{"formula": "Ru2PdSi2", "sg": "P4/mbm", "xc": "r2SCAN+rVV10", "mean density of states in a window of roughly ±0.2 eV centred on EF [states/eV per atom]": 0.538}
{"formula": "Sc3NiCu2", "sg": "P4/mmm", "xc": "DFT (LDA)", "mean density of states in a window of roughly ±0.2 eV centred on EF [states/eV per atom]": 0.760}
{"formula": "TiAlC", "sg": "P4/nmm", "xc": "TM", "mean density of states in a window of roughly ±0.2 eV centred on EF [states/eV per atom]": 0.475}
{"formula": "La2Sb", "sg": "P4/nmm", "xc": "DFT-HSE06", "mean density of states in a window of roughly ±0.2 eV centred on EF [states/eV per atom]": 0.817}
{"formula": "CuPdAg4", "sg": "Pmmm", "xc": "vdW-DF3-opt1", "remark": "doubtful", "mean density of states in a window of roughly ±0.2 eV centred on EF [states/eV per atom]": 0.261}
{"formula": "SrInB2O6", "sg": "R-3", "xc": "DFT-PBEsol", "mean density of states in a window of roughly ±0.2 eV centred on EF [states/eV per atom]": 0.562, "VRH shear modulus G [GPa]": 35.63, "VRH Young's modulus [GPa]": 95.32, "single-crystal elastic constant C11 [GPa]": 180.6, "single-crystal elastic constant C12 [GPa]": 83.78, "single-crystal elastic constant C13 [GPa]": 73.26}
{"formula": "TaNbGe", "sg": "Fmmm", "case": "+2% uniaxial strain along [001]", "xc": "r2SCAN+D3(BJ)+SOC", "mean density of states in a window of roughly ±0.2 eV centred on EF [states/eV per atom]": 0.590, "elastic strain energy [meV atom⁻¹]": 5.664, "uniaxial stress (tension positive) [GPa]": 5.297}
{"formula": "Sn3Se4Te2", "sg": "P3m1", "xc": "r2SCAN+D3(BJ)", "mean density of states in a window of roughly ±0.2 eV centred on EF [states/eV per atom]": 0.159}